According to r2SCAN ΔSCF on r2SCAN+rVV10 geometries, a surface Co atom (bonded to 9 Co, and to C of the adsorbate; level with the adsorbate-free surface's top heavy atom) beside reacted thiophene (rearranged) on bare Co(0001) (coverage 1.19 per nm²) (remark: its lab check passed, but had no case like this; its calibration, in a metal, may not carry over; other products may be lower; about the mean of a spin-split line) has a Co 2p3/2 binding energy (referenced to the Fermi level, calibrated to one measured line) of 778.41 eV. At the PBEsol ΔSCF on r2SCAN+rVV10 geometries level, a surface Co atom (bonded to 7 Si, and to Si of the adsorbate; 0.4 Å below the adsorbate-free surface's top heavy atom) beside reacted SiCl4 (split into Cl2Si (on Co) and 2 × Cl (on Co and Si)) on bare CoSi2(111), ending in a Si-Co-Si trilayer (coverage 0.91 per nm²) (remark: its lab check passed, but had no case like this; its calibration, in a metal, may not carry over; other products may be lower) shows a Co 2p3/2 binding energy (referenced to the Fermi level, calibrated to one measured line) of 778.97 eV.